Calculated properties

At the optB88-vdW//rev-vdW-DF2 level, the reaction Si2H6* → 2 SiH3* on Si-terminated tetragonal WSi2(112) precovered with 8.0 Cl per nm² (1.24 nm² cell) (remark: the same calculation in rev-vdW-DF2 missed its lab check on clean surfaces' barriers; the layer has a lower arrangement that the search missed; the surface itself rearranges; may include a further rebuilding of the surface; no saddle, and the path may rise further) shows an energy of the proposed path's top relative to the gas-phase reactant of 2.52 eV.
At the r2SCAN+rVV10//rev-vdW-DF2 level, the decomposition of *Ru(CH2CHCHCH2)(CO)3 to *Ru(CO)3 and *CH2CHCHCH2 on NH-modified Ru(0001) (NH coverage 7.5 nm⁻²) (1.59 nm² cell) (remark: the same calculation in rev-vdW-DF2 missed its lab check on clean surfaces' barriers; the layer has a lower arrangement that the search missed; no saddle, and the path may rise further) shows an energy of the proposed path's top relative to the gas-phase reactant of -2.10 eV.
According to optB88-vdW//rev-vdW-DF2, the reaction Si2Cl6* → SiCl2SiCl3* + Cl* on Si-terminated tetragonal MoSi2(112) precovered with 19.4 Mo per nm² (1.24 nm² cell) (remark: the same calculation in rev-vdW-DF2 missed its lab check on clean surfaces' barriers; no saddle, as the path falls straight to the products; a reactant or product has no intact minimum; further bonds break past the saddle) has an energy of the proposed path's top relative to the gas-phase reactant of -2.09 eV.
According to r2SCAN+rVV10//rev-vdW-DF2, the reaction Ti(CH3)Cl3* → TiCl3* + CH3* on Al-terminated γ-TiAl(110) precovered with 8.8 Cl per nm² (1.37 nm² cell) (remark: the same calculation in rev-vdW-DF2 missed its lab check on clean surfaces' barriers; the layer has a lower arrangement that the search missed; the surface itself rearranges; counts from the reactant's rearranged layer; the top may be too high, as its layer is in a higher form than the reactant's; the search may have missed a lower arrangement of the layer; may include a further rebuilding of the surface; the layer is metastable; no saddle, and the path may rise further; the slab's lower magnetic state isn't used) has an energy of the proposed path's top relative to the gas-phase reactant of 1.22 eV.